First-principles data

monoclinic intermetallic CaCu₄Al₇Pb (C2), near configuration by HSE06 (remark: doubtful: it includes the strain energy of another functional's geometry) -> pair interaction energy (negative = attractive) 0.029 eV